[r2SCAN meta-GGA] Co-Rh-Pt compound Co2Rh3Pt3 (space group #47): calculated VBM–CBM gap = 0.00 eV
[r2SCAN+U] titanium oxide Ti19O30 (space group #1): calculated VBM–CBM gap = 0.77 eV
[HSE06 hybrid DFT] ordered K1.5Na0.5F3 (space group #15): calculated VBM–CBM gap = 2.78 eV
[HSE06 hybrid DFT] C7H12NO5P (space group P-1): calculated VBM–CBM gap = 4.95 eV
[HSE06 hybrid DFT] MgNiCrO(PO4)2 (space group Pnma): calculated VBM–CBM gap = 2.46 eV
[r2SCAN meta-GGA] lanthanum silver cadmium fluoride LaAgCdF6 (space group #102): calculated VBM–CBM gap = 2.72 eV
[r2SCAN meta-GGA] ScPd6Sn (space group P4/mmm): calculated VBM–CBM gap = 0.00 eV
[HSE06 hybrid DFT] barium chromium fluoride BaCrF5 (space group #15): calculated VBM–CBM gap = 4.99 eV